At the DFT-r2SCAN level, the (100) facet of tetragonal AgPd2Ti2 (space group No. 127) (slab thickness = 7.4 Å) shows a work function of 4.0 eV. According to DFT (LDA), C incorporated on the S sublattice in orthorhombic InS (space group No. 58) (6.25% C-doped) has a calculated widest gap near the Fermi level of 1.302 eV and a calculated gap between filled and empty levels of 0.269 eV. As measured, undoped InS (orthorhombic, Pnnm) has a band gap of 2.07 eV (4.2 K). According to DFT-HSE06, monoclinic Mg2S2Te3Zn3 (space group No. 8) has a calculated widest gap near the Fermi level of 1.616 eV and a calculated gap between filled and empty levels of 1.616 eV. At the DFT-r2SCAN level, F substituting for O (6-fold site) in Li3BiO4 (space group P2/c) (6.25% F) shows a lattice constant a of 5.227 Å, a lattice constant b of 6.280 Å, a lattice constant c of 5.323 Å, a mean distance from the doped site to its 6 nearest neighbours of 2.221 Å and a change in volume per atom of 1.803 %. At the r2SCAN+SOC level, a neutral Bi monovacancy in triclinic Ba5Bi2P (space group No. 2) (32-atom supercell, referenced to the pure elements) (remark: doubtful: it includes the strain energy of another functional's geometry) shows a defect formation energy of 3.4 eV. At the DFT-HSE06 level, the (100) facet of CrB-type GeY (slab thickness = 6.4 Å) shows a work function of 3.9 eV. At the DFT (LDA) level, neutral H at an interstitial site in cubic Cd6O8Sn (space group No. 225) (30-atom supercell, referenced to the pure elements) (remark: doubtful) shows a defect formation energy of -0.4 eV. According to DFT-r2SCAN, Ga incorporated on the Ge sublattice in orthorhombic GeLa (space group No. 62) (12.5% Ga-doped) has a density of states within about 0.4 eV of the Fermi level of 0.752 states/eV per atom.